{"compound": "pair of W(110) electrodes separated by amorphous HfO2", "system": "Hf atom (bonded to 5 O at 2.05 to 2.17 Å and 1 W at 3.32 Å; 2.7 Å into the amorphous HfO2 from the electrode's outer plane) in a stack", "method": "LAK ΔSCF on r2SCAN geometries", "remark": "atoms' shifts narrowly missed their lab check; one small model of the interface; the stack has a lower, rebuilt form; a final state screened by an electron from the metal, up to 1 eV under the poorly screened one; the shift's zero is unsure by a few tenths of an eV; the frozen core made Hf's shifts 21% too large in test molecules", "core-level Hf 4f binding-energy shift (relative to the mean line 3 to 5.5 Å from the metal in the amorphous HfO2) [eV]": -0.63}
{"compound": "CH3CH(CH3)NCCH3 on Al-terminated θ-CuAl2(001)", "method": "rev-vdW-DF2", "shortest bond from adsorbate C to surface Al [Å]": 2.08, "shortest bond from adsorbate N to surface Al [Å]": 1.89, "longest C-C bond length within the adsorbate [Å]": 1.54, "longest C-N bond length within the adsorbate [Å]": 1.47}
{"compound": "β-Si3N4", "space_group": "P63/m", "system": "interstitial Fe, net spin 3 μB at charge -1 and 2 μB at charge -2, in a metastable form at charge -1", "method": "HISS", "remark": "a lower electronic state was found; such values missed their lab check", "relaxation energy (charge -1, from the geometry of charge -2) [eV]": 1.51, "relaxation energy (charge -2, from the geometry of charge -1) [eV]": 1.15}
{"compound": "gas-phase reaction Ti(C5Me5)Et3 → Ti(C5Me5)HEt2 + C2H4", "method": "ωB97M-V//PBE0-D3(BJ)", "remark": "not checked against measurements", "activation enthalpy at 298 K (one step) [kJ/mol]": 133.0, "Gibbs energy of activation at 298 K and 1 bar (one step) [kJ/mol]": 135, "Gibbs energy of activation at 500 K and 1 bar (one step) [kJ/mol]": 137, "Gibbs energy of activation at 700 K and 1 bar (one step) [kJ/mol]": 138}
{"compound": "the gas-phase dissociative ionization e⁻ + TiCl(OMe) → TiCl⁺ + OCH3 + 2 e⁻", "method": "B2GP-PLYP-D3(BJ)//ωB97X-D3(BJ)", "remark": "not checked against measurements", "thermochemical threshold energy at 0 K [eV]": 11.91}
{"compound": "the gas-phase dissociative ionization e⁻ + Zr(NMe2)(OH) → Zr(NMe2) + OH⁺ + 2 e⁻", "method": "PBE0-D3(BJ)//ωB97X-D3(BJ)", "remark": "not checked against measurements; a ground state's spin is unsure", "thermochemical threshold energy at 0 K [eV]": 18.40}
{"compound": "amorphous In-Ga-Zn oxide (In:Ga:Zn = 1:3:6)", "system": "O atom (bonded to 1 Ga and 3 Zn; to 1 Ga and 2 Zn without the defect; 3.56 Å from the defect) at an O vacancy holding two H (charge 0; as two H on metals; the missing O was bonded to 1 Ga and 3 Zn; nearest metals Zn at 2.0 Å, Zn at 2.1 Å, Ga at 2.6 Å, Zn at 2.8 Å and Zn at 3.3 Å)", "method": "r2SCAN", "remark": "such values missed their lab check; a learned potential made the glass", "quadrupole coupling C_Q of ¹⁷O [MHz]": 3.53, "field-gradient asymmetry η": 0.72}
{"compound": "regular aluminum-oxygen bond near the interface of amorphous Al2O3 on amorphous InGaZnO4", "system": "0.1 Å into the amorphous InGaZnO4 from interface 1, total charge 0, reaction: Al-O + H2 → Al-H + H-O", "method": "r2SCAN+rVV10", "remark": "one path at one site in one model; the bonds that change differ from those named; not checked against measurements", "energy of the initial state relative to the neutral site alone and H2 in the gas [eV]": 0.36, "energy of the final state relative to the neutral site alone and H2 in the gas [eV]": 2.03}
{"compound": "orthorhombic Pbcn Hf0.5Zr0.5O2", "system": "fully relaxed, single Hf16Zr16O64 SQS", "method": "r2SCAN+rVV10", "shortest edge of the pseudocubic cell [Å]": 4.951, "middle edge of the pseudocubic cell [Å]": 5.205, "longest edge of the pseudocubic cell [Å]": 5.693}
{"compound": "gas-phase reaction cymene → cyclo[C(C(CH2)(CH3))CHCHC(CH3)CHCH] + H2", "system": "cymene: p-cymene", "method": "CCSD(T)//PBE0-D3(BJ)", "remark": "not checked against measurements", "reaction enthalpy at 298 K [kJ/mol]": 114.9}
{"compound": "short-circuited TiN(111)/Hf0.5Zr0.5O2(001)/TiN(111) capacitor with a polar Pca2_1 film and Ti-terminated electrodes", "system": "8 cation layers thick, ordered alloy, rock-salt TiN strained to match the film, abrupt interfaces, single domain, polarization referenced to cubic fluorite, 1/2 extra N per outermost cation at the top interface, polarization pointing away from that interface", "method": "r2SCAN+rVV10", "remark": "not checked against measurements; the film became distorted at an interface", "out-of-plane polarization in the film's middle as a share of the bulk's [%]": 85}
{"compound": "amorphous In-Ga-Zn-O (In:Ga:Zn = 3:1:2)", "system": "In atom (neighbours O at 2.19, 2.24, 2.24, 2.33 and 2.64 Å; H at 2.37 Å; nearest metal Ga at 2.86 Å; 2.2 Å from the defect) with the most spin in its sphere at an O vacancy holding one H (charge 0; as H on metal; the missing O was bonded to 2 In, 1 Ga and 1 Zn; nearest metals Zn at 1.9 Å, Ga at 2.0 Å, In at 2.1 Å, In at 2.2 Å and Ga at 3.7 Å)", "method": "HSE06 on r2SCAN geometries", "remark": "not checked against measurements; a learned potential made the glass; it may ionize in a larger cell; this method's Ga and In couplings were 30 to 70% too small in two measured radicals; the isotropic part lacks core polarization; this form is never the stable one in HSE06", "isotropic ¹¹⁵In hyperfine coupling [MHz]": 6935, "principal ¹¹⁵In hyperfine value (smallest in size) [MHz]": 6862, "principal ¹¹⁵In hyperfine value (middle in size) [MHz]": 6863, "principal ¹¹⁵In hyperfine value (largest in size) [MHz]": 7079}